Relaxed structures from a DFT study of Zn on Hf's site near the interface of amorphous HfO2 on amorphous InGaZn4O7

They can include metastable forms and reference structures, such as a clean host or a free molecule. Learned potentials proposed many of the starting structures, and made any amorphous part.

A periodic cell (Ga11Hf39In11O157Zn45, charge -2), relaxed in r2SCAN:
263
Lattice="11 0 0 0 11 0 0 0 26.5684" pbc="T T T"
O 3.028 6.571 0.471
O 10.918 7.065 0.69
In 1.531 2.677 0.781
O 6.497 8.96 0.816
Zn 10.986 10.976 0.862
Zn 2.767 8.409 0.978
O 9.665 9.565 0.983
Zn 7.324 7.197 1.092
O 1.827 10.079 1.06
O 6.17 5.632 1.343
Zn 5.944 1.918 1.376
O 1.465 4.619 1.394
O 5.27 0.068 1.526
In 7.836 10.506 1.518
Zn 3.328 0.182 1.838
Zn 4.348 6.07 1.779
O 10.852 1.697 1.965
Zn 10.118 7.975 2.208
O 7.785 1.461 2.286
O 2.62 1.917 2.421
Zn 5.429 9.28 2.523
O 4.129 7.923 2.605
Ga 9.271 2.395 2.729
O 5.449 3.229 2.712
O 8.87 4.165 2.687
Zn 6.897 4.447 2.689
O 8.365 7.316 2.816
Zn 1.452 5.257 3.164
Zn 0.97 1.874 3.648
O 3.446 5.528 3.558
O 7.008 9.98 3.552
In 3.692 3.284 3.701
O 0.079 6.498 3.725
O 3.954 10.575 3.843
O 10.269 9.171 3.952
In 8.998 5.742 4.127
Zn 5.72 0.32 4.307
Ga 3.709 7.237 4.315
O 1.672 3.585 4.377
Zn 8.155 8.702 4.437
O 9.929 1.881 4.474
O 7.049 4.899 4.64
O 2.196 8.367 4.612
Zn 10.104 10.955 4.671
Ga 0.408 7.95 4.809
O 1.278 0.347 5.05
O 4.901 2.078 5.063
Ga 2.751 10.091 5.092
Zn 6.264 3.377 5.43
O 5.044 7.483 5.542
O 8.203 7.224 5.693
Zn 0.927 4.649 5.886
O 9.942 4.942 5.871
Zn 9.482 3.045 6.061
Zn 6.447 6.178 6.05
O 8.878 10.435 6.093
O 5.997 10.869 6.307
O 2.153 5.971 6.501
Ga 1.145 1.341 6.629
O 0.01 7.928 6.594
O 7.7 2.427 6.711
Zn 5.339 9.014 6.713
Zn 4.607 1.24 6.772
O 3.381 9.698 6.812
Ga 7.644 0.514 6.921
O 0.367 2.958 6.909
O 5.32 4.564 6.878
In 9.405 6.556 7.328
Zn 10.123 9.561 7.353
O 2.791 1.21 7.451
Zn 3.632 5.235 7.478
O 0.131 0.235 7.714
Zn 1.78 7.448 7.716
O 7.621 5.494 8.01
O 6.303 8.325 8.312
In 6.56 3.634 8.392
Ga 2.647 10.436 8.437
O 5.22 1.998 8.483
O 7.673 0.245 8.734
Zn 0.627 3.878 8.688
O 10.695 5.589 8.726
O 9.371 8.386 8.761
O 1.482 9.023 8.831
O 2.581 4.1 8.932
O 3.483 6.853 8.885
Zn 3.293 2.315 9.215
Ga 0.235 0.901 9.442
Zn 4.609 8.33 9.435
Zn 5.727 0.536 9.627
In 6.717 6.427 9.623
O 4.187 10.228 9.575
O 10.682 2.577 9.802
In 7.674 9.319 9.803
O 2.026 0.703 9.853
O 5.351 4.843 10.04
In 10.945 8.931 10.318
Zn 8.266 1.309 10.447
O 7.37 3.074 10.392
O 10.09 10.867 10.394
In 3.303 5.461 10.469
Ga 10.273 5.888 10.47
O 6.044 7.974 10.845
O 8.425 6.087 10.888
O 4.082 2.042 11.031
O 0.527 7.089 11.069
O 6.886 10.961 11.096
Zn 5.585 3.3 11.365
O 8.93 8.846 11.501
In 3.327 10.925 11.529
Zn 8.409 4.221 11.632
O 10.413 4.51 11.709
Zn 10.757 2.583 11.773
O 1.578 9.73 11.912
O 2.281 4.544 12.076
O 3.721 6.848 12.104
Zn 2.059 7.894 12.195
O 9.076 1.553 12.326
Zn 9.414 10.586 12.284
Zn 2.741 2.609 12.386
Zn 8.323 7.361 12.563
Ga 5.173 7.906 12.598
O 4.73 9.696 12.574
O 1.018 1.743 12.935
Zn 6.39 10.746 12.966
Zn 0.553 5.396 13.081
O 5.138 3.967 13.158
O 6.571 6.989 13.412
O 3.725 0.875 13.456
O 8.163 4.045 13.546
Zn 3.466 5.056 13.617
Zn 1.058 10.781 13.696
O 6.546 1.581 13.803
O 1.408 7.045 13.796
Ga 8.286 2.222 13.934
O 9.575 6.598 13.864
O 10.224 9.896 13.898
Zn 6.468 5.047 13.972
O 7.213 9.562 14.285
O 2.933 3.135 14.364
Zn 10.764 8.043 14.388
O 10.92 4.181 14.593
Zn 4.083 10.212 14.612
Hf 4.8 2.197 14.687
O 4.552 8.165 14.712
O 2.202 9.626 14.855
Hf 1.113 2.598 14.967
O 9.383 1.476 15.216
Hf 9.261 5.162 15.308
O 3.134 5.687 15.428
Hf 8.792 10.26 15.424
Hf 2.618 7.643 15.453
O 1.033 0.754 15.58
O 7.263 5.839 15.593
Hf 6.54 7.815 15.558
O 4.766 0.649 16.028
O 5.091 3.71 16.044
O 8.493 8.29 16.128
O 8.177 3.656 16.205
O 0.692 7.863 16.187
O 7.54 0.434 16.517
O 10.303 9.905 16.674
O 1.826 3.226 16.756
Hf 1.355 10.199 16.888
O 9.794 5.949 17.042
O 5.43 6.594 17.021
O 5.906 9.102 17.029
Hf 3.377 4.566 17.134
O 2.965 8.77 17.166
Hf 8.722 2.003 17.318
Hf 6.633 4.715 17.392
Hf 10.166 7.924 17.536
Hf 5.863 0.075 17.678
O 1.996 0.625 18.091
O 10.258 3.439 18.072
O 2.981 6.223 18.246
Hf 4.506 7.921 18.222
O 10.225 0.958 18.292
O 7.316 2.965 18.411
Hf 0.948 2.238 18.503
O 4.917 4.305 18.484
O 7.726 5.834 18.722
O 0.474 9.26 18.703
O 8.811 8.675 18.923
O 7.601 0.438 18.963
O 4.737 9.905 18.986
O 2.365 3.792 19.087
O 0.178 6.637 19.127
O 5.119 1.504 19.174
Hf 9.611 5.083 19.158
Hf 9.396 10.608 19.644
O 5.678 7.468 19.843
Hf 1.837 5.643 20.033
Hf 4.231 3.247 20.081
Hf 7.699 7.677 20.306
Hf 7.287 2.085 20.416
O 0.758 1.948 20.5
O 8.731 3.682 20.476
O 2.794 7.542 20.534
Hf 1.185 8.88 20.498
Hf 4.451 0.034 20.592
O 0.039 4.604 20.675
O 2.5 10.349 20.802
O 9.075 1.19 20.877
O 9.037 6.399 20.914
O 5.923 3.51 21.082
O 10.912 10.378 21.111
O 3.437 1.719 21.234
O 3.425 4.828 21.182
O 8.319 9.55 21.222
O 6.249 0.584 21.429
Hf 10.196 2.777 21.536
Hf 4.7 7.464 21.711
O 4.889 9.514 21.871
Hf 1.715 0.811 22.037
O 0.086 7.931 22.017
O 6.814 7.922 22.219
O 1.404 5.872 22.279
O 5.534 5.863 22.488
Hf 10.223 5.927 22.493
Hf 6.784 10.01 22.617
O 7.714 2.576 22.677
O 1.64 3.013 22.858
O 10.88 1.176 23.008
Hf 6.514 4.214 22.994
Hf 2.833 4.532 23.13
Hf 10.098 10.035 23.05
O 10.274 3.972 23.205
O 1.415 9.722 23.234
O 3.549 7.65 23.328
O 8.233 5.611 23.443
O 8.356 0.016 23.502
Hf 1.578 7.621 23.53
O 4.618 3.571 23.633
O 9.074 8.415 23.835
O 2.637 0.8 23.887
O 5.654 0.75 24.348
Hf 7.274 7.27 24.283
O 10.853 6.588 24.437
O 6.343 9.123 24.481
Hf 7.724 1.589 24.605
Hf 0.44 2.534 24.562
O 2.419 5.812 24.638
Hf 4.077 2.031 24.934
Zn 9.133 4.267 24.94
O 7.206 3.676 24.98
O 10.681 10.09 25.031
O 9.502 2.171 25.16
O 5.775 6.266 25.21
Zn 4.056 7.14 25.258
Hf 2.018 10.356 25.306
O 2.367 3.153 25.39
O 1.369 8.265 25.468
Hf 10.128 8.239 25.684
O 10.976 4.187 25.789
O 3.822 9.052 25.838
O 8.362 7.209 26.012
Hf 5.48 10.312 25.966
O 0.924 1.078 26.057
O 3.652 0.483 26.184
Zn 5.92 4.588 26.213
O 7.284 0.457 26.283
Hf 1.157 5.811 26.299
O 5.082 2.864 26.47

A periodic cell (Ga11Hf39In11O157Zn45, charge -2), relaxed in r2SCAN:
263
Lattice="11 0 0 0 11 0 0 0 26.5684" pbc="T T T"
O 10.818 7.067 0.538
In 1.458 2.513 0.842
Zn 2.564 8.416 0.78
O 9.678 9.492 0.87
O 6.657 8.927 0.994
Zn 0.07 10.824 1.03
Zn 7.277 7.086 1.097
O 2.537 6.512 1.16
O 6.08 5.541 1.275
Zn 5.844 1.744 1.44
O 1.803 10.031 1.418
O 1.075 4.408 1.486
O 5.093 10.919 1.506
In 7.924 10.478 1.556
Zn 4.367 6.25 1.841
O 10.83 1.561 2.029
Zn 3.27 0.028 2.172
O 7.783 1.426 2.245
Zn 10.125 7.936 2.165
O 2.606 1.877 2.486
O 5.374 3.184 2.617
Zn 5.454 9.158 2.618
O 8.811 4.11 2.652
Zn 6.825 4.404 2.698
Ga 9.264 2.357 2.758
Zn 1.63 5.69 2.791
O 8.387 7.236 2.767
O 4.593 7.603 3.179
O 0.091 6.58 3.586
O 7.074 9.984 3.6
Zn 0.993 1.755 3.686
O 3.321 5.308 3.727
In 3.726 3.173 3.814
O 10.24 9.196 3.911
O 4.024 10.537 3.997
In 9.066 5.683 4.076
Zn 5.825 0.245 4.409
Zn 8.21 8.641 4.372
O 9.963 1.909 4.498
O 7.09 4.905 4.626
O 2.237 8.283 4.566
Ga 3.674 6.938 4.689
Ga 0.422 7.987 4.738
Zn 10.176 10.958 4.748
O 1.955 2.945 5.02
O 1.279 0.213 5.064
O 5.126 2.02 5.051
Ga 2.746 9.98 5.14
Zn 6.406 3.37 5.472
O 8.302 7.202 5.652
O 10.115 4.969 5.799
Zn 1.115 4.597 5.881
O 4.972 7.264 5.991
Zn 9.586 3.076 6.118
Zn 6.572 6.149 6.117
O 9 10.483 6.196
O 2.364 6.049 6.319
Ga 1.39 1.569 6.448
O 6.055 10.818 6.418
O 0.132 7.967 6.553
Zn 4.753 1.316 6.8
O 7.793 2.446 6.754
Zn 5.354 8.984 6.784
O 5.38 4.462 6.896
O 3.289 9.525 6.878
Ga 7.721 0.526 6.959
O 0.358 2.989 7.049
In 9.519 6.613 7.291
O 2.942 1.217 7.409
Zn 10.34 9.633 7.38
Zn 3.782 5.353 7.477
Zn 2.021 7.657 7.552
O 0.441 0.281 7.657
O 7.659 5.566 7.969
In 6.635 3.671 8.424
O 6.387 8.387 8.384
Ga 2.583 10.534 8.405
O 5.297 2.037 8.54
Zn 0.656 3.935 8.746
O 10.694 5.62 8.738
O 9.463 8.441 8.734
O 7.733 0.314 8.773
O 2.62 4.174 8.912
O 3.545 6.919 8.866
O 1.526 9.054 8.876
Zn 3.354 2.385 9.191
Ga 0.264 0.992 9.354
Zn 4.635 8.42 9.471
Zn 5.755 0.541 9.642
In 6.738 6.503 9.598
O 4.175 10.3 9.56
O 10.648 2.625 9.813
In 7.764 9.38 9.779
O 2.051 0.83 9.851
O 5.376 4.921 10.04
In 10.992 8.981 10.31
O 10.149 10.923 10.337
Zn 8.296 1.39 10.426
O 7.398 3.155 10.424
In 3.316 5.528 10.452
Ga 10.278 5.962 10.467
O 8.431 6.163 10.885
O 6.047 8.018 10.876
O 4.093 2.137 11.042
O 6.93 0.004 11.105
O 0.534 7.138 11.106
Zn 5.593 3.38 11.361
In 3.323 0.012 11.498
O 8.966 8.9 11.492
Zn 8.426 4.309 11.647
O 10.421 4.579 11.713
Zn 10.776 2.644 11.757
O 1.587 9.811 11.927
O 2.287 4.617 12.077
O 3.714 6.901 12.116
Zn 2.074 7.973 12.184
Zn 9.446 10.661 12.22
O 9.094 1.617 12.303
Zn 2.745 2.688 12.382
Zn 8.302 7.43 12.55
Ga 5.168 7.969 12.584
O 4.703 9.762 12.574
Zn 6.376 10.8 12.941
O 1.019 1.844 12.962
Zn 0.568 5.471 13.059
O 5.146 4.037 13.168
O 3.711 0.959 13.447
O 6.555 7.046 13.425
O 8.18 4.121 13.566
Zn 3.481 5.144 13.613
Zn 1.053 10.88 13.685
O 6.541 1.639 13.781
O 1.389 7.134 13.785
Ga 8.277 2.289 13.877
O 9.544 6.681 13.881
O 10.208 9.991 13.868
Zn 6.48 5.107 13.985
Zn 10.742 8.139 14.335
O 7.166 9.606 14.273
O 2.946 3.223 14.383
O 10.931 4.288 14.623
Zn 4.068 10.282 14.586
Hf 4.8 2.26 14.673
O 4.516 8.226 14.713
O 2.181 9.731 14.875
Hf 1.13 2.707 14.977
O 9.329 1.546 15.192
Hf 9.275 5.266 15.342
O 3.107 5.766 15.437
Hf 2.578 7.723 15.43
Hf 8.744 10.344 15.366
Hf 6.508 7.862 15.536
O 0.992 0.865 15.586
O 7.263 5.906 15.617
O 4.753 0.709 16.009
O 5.1 3.777 16.044
O 8.468 8.362 16.103
O 8.193 3.762 16.232
O 0.643 7.954 16.157
O 7.517 0.489 16.512
O 10.247 10.009 16.618
O 1.826 3.322 16.797
Hf 1.306 10.289 16.867
O 5.377 6.595 17.007
O 5.87 9.13 17.001
Hf 3.38 4.646 17.138
O 9.813 6.036 17.113
O 2.892 8.799 17.185
Hf 8.712 2.071 17.254
Hf 6.602 4.731 17.39
Hf 10.099 8.039 17.477
Hf 5.835 0.102 17.662
O 1.945 0.707 18.077
O 10.244 3.527 18.066
Hf 4.459 7.938 18.189
O 10.165 1.039 18.284
O 7.237 2.904 18.35
O 2.962 6.246 18.296
Hf 0.904 2.318 18.509
O 4.886 4.298 18.513
O 7.689 5.836 18.744
O 0.324 9.396 18.652
O 8.729 8.676 18.896
O 4.711 9.905 18.946
O 7.516 0.349 18.969
O 5.064 1.511 19.183
O 2.318 3.819 19.194
Hf 9.579 5.129 19.2
O 0.26 6.84 19.297
Hf 9.356 10.613 19.571
O 5.633 7.452 19.801
Hf 4.183 3.246 20.111
Hf 1.823 5.657 20.119
Hf 7.654 7.688 20.295
Hf 7.209 2.022 20.355
O 8.656 3.663 20.381
Hf 1.073 8.758 20.385
O 0.646 2.006 20.506
Hf 4.336 10.984 20.542
O 2.754 7.559 20.573
O 2.382 10.304 20.579
O 10.972 4.672 20.717
O 8.994 1.141 20.838
O 8.989 6.422 20.958
O 5.873 3.415 21.134
O 10.88 10.342 21.061
O 3.317 1.674 21.184
O 3.536 4.989 21.211
O 8.349 9.513 21.242
O 6.152 0.521 21.381
Hf 10.032 2.768 21.561
Hf 4.677 7.367 21.645
Hf 1.569 0.716 21.849
O 4.678 9.453 21.87
O 0.033 7.978 22.07
O 6.689 8.014 22.149
O 1.391 5.928 22.36
O 5.784 5.863 22.465
Hf 10.194 5.954 22.546
O 7.8 2.537 22.647
Hf 6.535 10.059 22.714
Hf 9.854 9.819 22.82
O 10.839 1.198 22.914
O 1.736 3.293 22.983
Hf 6.512 4.081 23.044
O 1.653 9.7 23.071
O 10.289 3.962 23.184
Hf 2.955 4.716 23.212
O 3.568 7.253 23.32
O 8.264 5.447 23.491
O 8.257 10.851 23.515
Hf 1.605 7.688 23.551
O 4.595 3.465 23.651
O 8.941 8.122 23.661
O 2.327 1.008 23.787
Hf 7.096 7.069 24.065
O 5.68 0.591 24.153
Hf 0.534 2.482 24.478
O 10.959 6.675 24.498
O 6.172 8.921 24.488
Hf 7.724 1.441 24.664
O 10.635 9.781 24.729
Hf 4.059 1.829 24.84
Zn 9.109 4.075 24.887
O 7.176 3.476 25.006
O 2.508 5.718 24.966
Hf 1.752 10.446 25.022
O 9.521 2.05 25.07
O 5.744 5.883 25.051
Zn 4.137 6.943 25.274
O 1.837 8.44 25.427
O 2.398 2.897 25.589
Hf 9.855 8.111 25.611
O 10.956 4.092 25.707
O 3.625 10.928 25.73
O 8.134 7.15 25.9
O 0.767 0.924 26.046
Hf 5.463 9.991 26.092
O 7.214 0.271 26.268
Zn 5.865 4.339 26.262
O 5.077 2.537 26.387
Hf 1.037 5.646 26.395
O 4.356 8.328 26.56

A periodic cell (Ga11Hf39In11O157Zn45, charge -2), relaxed in r2SCAN:
263
Lattice="11 0 0 0 11 0 0 0 26.5684" pbc="T T T"
O 10.882 7.092 0.604
O 2.826 6.404 0.703
In 1.486 2.57 0.828
Zn 2.736 8.365 0.82
O 6.724 8.98 0.912
O 9.715 9.515 0.931
Zn 7.299 7.131 1.106
Zn 0.11 10.842 1.076
O 6.151 5.562 1.32
O 1.865 10.014 1.271
Zn 5.882 1.772 1.382
O 1.146 4.478 1.47
In 7.956 10.531 1.531
O 5.128 10.963 1.488
Zn 4.363 6.112 1.818
O 10.847 1.595 2.045
Zn 3.286 0.032 2.111
Zn 10.149 7.929 2.209
O 7.79 1.454 2.276
O 2.617 1.863 2.459
Zn 5.519 9.218 2.489
O 5.426 3.175 2.632
O 8.857 4.13 2.7
Zn 6.879 4.387 2.7
Ga 9.277 2.369 2.771
O 8.391 7.268 2.802
O 4.319 7.833 2.788
Zn 1.498 5.232 3.161
O 3.449 5.468 3.612
O 7.049 9.999 3.583
Zn 0.978 1.861 3.708
In 3.719 3.243 3.717
O 0.096 6.493 3.7
O 10.277 9.163 3.939
O 3.964 10.582 3.982
In 9.015 5.71 4.128
Zn 5.759 0.262 4.373
O 1.706 3.539 4.431
Ga 3.748 7.164 4.418
Zn 8.171 8.672 4.414
O 9.923 1.871 4.517
O 7.047 4.888 4.64
O 2.221 8.327 4.637
Zn 10.115 10.936 4.705
Ga 0.423 7.937 4.798
O 1.266 0.304 5.093
O 4.97 2.063 5.062
Ga 2.738 10.038 5.174
Zn 6.309 3.368 5.473
O 8.235 7.21 5.683
O 5.02 7.395 5.721
Zn 0.966 4.643 5.902
O 9.973 4.938 5.878
Zn 9.508 3.043 6.1
Zn 6.494 6.15 6.103
O 8.898 10.431 6.13
O 6.002 10.849 6.377
O 2.184 5.984 6.502
O 0.037 7.937 6.591
Ga 1.164 1.335 6.653
O 7.723 2.424 6.75
Zn 4.637 1.27 6.784
Zn 5.345 8.994 6.768
O 0.392 2.955 6.936
O 5.329 4.514 6.905
O 3.351 9.605 6.886
Ga 7.663 0.508 6.952
In 9.436 6.563 7.329
Zn 10.155 9.56 7.376
O 2.822 1.179 7.45
Zn 3.664 5.258 7.48
O 0.152 0.237 7.744
Zn 1.852 7.511 7.682
O 7.616 5.519 7.995
In 6.571 3.639 8.426
O 6.336 8.339 8.364
O 5.233 1.996 8.511
Ga 2.655 10.439 8.475
Zn 0.643 3.883 8.708
O 10.682 5.574 8.739
O 7.7 0.257 8.765
O 9.394 8.382 8.776
O 2.595 4.107 8.94
O 3.511 6.87 8.895
O 1.489 9.028 8.868
Zn 3.315 2.327 9.227
Ga 0.246 0.911 9.466
Zn 4.626 8.344 9.479
Zn 5.744 0.533 9.646
In 6.727 6.444 9.632
O 4.198 10.239 9.609
O 10.679 2.584 9.813
In 7.7 9.327 9.824
O 2.043 0.731 9.869
O 5.362 4.86 10.054
In 10.955 8.93 10.338
O 7.382 3.096 10.412
O 10.106 10.867 10.412
Zn 8.277 1.332 10.453
In 3.308 5.478 10.47
Ga 10.276 5.9 10.477
O 8.429 6.103 10.9
O 6.055 7.977 10.882
O 4.097 2.067 11.052
O 0.534 7.089 11.095
O 6.907 10.97 11.114
Zn 5.596 3.326 11.388
O 8.942 8.846 11.519
In 3.334 10.951 11.551
Zn 8.414 4.246 11.656
O 10.416 4.53 11.724
Zn 10.763 2.607 11.78
O 1.59 9.75 11.928
O 2.286 4.572 12.081
O 3.727 6.858 12.122
Zn 2.074 7.916 12.207
O 9.083 1.578 12.327
Zn 9.409 10.605 12.28
Zn 2.75 2.645 12.385
Zn 8.325 7.365 12.584
Ga 5.176 7.92 12.62
O 4.73 9.71 12.588
O 1.035 1.778 12.931
Zn 6.384 10.764 12.972
Zn 0.554 5.432 13.082
O 5.159 3.996 13.178
O 6.571 6.999 13.441
O 3.736 0.894 13.473
O 8.179 4.075 13.571
Zn 3.487 5.101 13.61
Zn 1.059 10.809 13.697
O 6.55 1.602 13.797
O 1.407 7.078 13.807
Ga 8.287 2.25 13.926
O 9.573 6.617 13.904
O 10.225 9.925 13.887
Zn 6.489 5.059 14.024
O 7.215 9.575 14.279
O 2.958 3.167 14.364
Zn 10.762 8.079 14.386
O 10.928 4.219 14.602
Zn 4.084 10.227 14.623
Hf 4.812 2.22 14.688
O 4.544 8.186 14.727
O 2.199 9.654 14.874
Hf 1.133 2.645 14.959
O 9.364 1.499 15.213
Hf 9.29 5.19 15.364
O 3.154 5.716 15.425
Hf 8.782 10.311 15.401
Hf 2.601 7.663 15.472
O 1.029 0.799 15.551
O 7.302 5.881 15.629
Hf 6.545 7.838 15.554
O 4.766 0.676 16.034
O 5.129 3.732 16.059
O 8.494 8.336 16.142
O 8.161 3.695 16.219
O 0.677 7.877 16.193
O 7.53 0.461 16.516
O 10.304 9.956 16.624
O 1.833 3.295 16.741
Hf 1.357 10.268 16.883
O 5.439 6.606 17.016
O 5.9 9.126 17.006
Hf 3.426 4.576 17.123
O 9.834 6 17.113
O 2.938 8.8 17.192
Hf 8.715 2.039 17.322
Hf 6.654 4.749 17.43
Hf 10.143 8.015 17.518
Hf 5.867 0.103 17.672
O 1.993 0.72 18.04
O 10.242 3.473 17.963
O 2.981 6.232 18.215
Hf 4.51 7.945 18.199
O 10.229 1.006 18.275
O 7.326 3.004 18.446
Hf 0.946 2.326 18.489
O 4.954 4.337 18.515
O 0.401 9.385 18.666
O 7.753 5.892 18.781
O 8.781 8.718 18.931
O 7.621 0.484 18.965
O 4.773 9.9 18.966
O 5.072 1.507 19.147
O 2.472 3.775 19.058
Hf 9.679 5.099 19.169
O 0.268 6.835 19.267
Hf 9.424 10.662 19.619
O 5.683 7.447 19.8
Hf 1.893 5.643 19.995
Hf 4.249 3.216 20.081
Hf 7.716 7.625 20.258
O 0.236 4.436 20.351
Hf 1.137 8.764 20.401
O 0.801 1.882 20.455
Hf 7.332 2.102 20.457
O 8.806 3.707 20.453
O 2.826 7.55 20.512
Hf 4.412 0.001 20.561
O 2.464 10.286 20.642
O 9.131 1.229 20.881
O 9.116 6.415 20.948
O 5.922 3.5 21.104
O 10.95 10.348 21.068
O 3.466 4.902 21.191
O 3.422 1.673 21.254
O 8.408 9.552 21.281
O 6.247 0.532 21.35
Hf 10.31 2.852 21.512
Hf 4.705 7.415 21.656
Hf 1.656 0.707 21.919
O 4.796 9.478 21.865
O 0.085 8.047 22.115
O 6.781 7.963 22.122
O 1.306 5.928 22.277
O 5.708 5.892 22.495
Hf 6.702 10.014 22.61
O 7.639 2.518 22.683
Hf 10.057 6.171 22.731
O 1.522 3.146 22.8
O 10.856 1.147 22.923
Hf 9.968 9.888 22.859
Hf 6.426 4.12 23.075
O 10.223 4.121 23.087
Hf 2.753 4.593 23.098
O 1.657 9.745 23.154
O 3.609 7.433 23.323
O 8.177 5.494 23.527
O 8.317 10.86 23.545
O 4.5 3.496 23.61
Hf 1.659 7.67 23.567
O 9.034 8.053 23.65
O 2.333 1.034 23.872
Hf 7.062 7.114 24.137
O 5.679 0.666 24.212
O 6.307 9.018 24.432
Hf 0.496 2.433 24.516
Hf 7.699 1.483 24.604
O 10.98 6.698 24.589
O 2.406 5.75 24.729
O 10.636 9.824 24.805
Hf 4.058 1.879 24.858
Zn 9.111 4.099 24.852
O 9.518 2.095 25.031
O 7.16 3.512 25.026
O 5.723 5.935 25.105
Hf 1.798 10.43 25.127
Zn 4.041 6.878 25.343
O 2.359 3.011 25.521
O 1.814 8.416 25.454
O 10.963 4.115 25.681
Hf 9.908 8.14 25.673
O 3.645 0.032 25.789
O 8.175 7.179 25.921
Hf 5.505 10.091 26.006
O 0.782 0.962 26.088
O 7.237 0.395 26.292
Zn 5.884 4.386 26.29
O 5.004 2.644 26.43
Hf 1.089 5.69 26.364
O 4.406 8.47 26.371
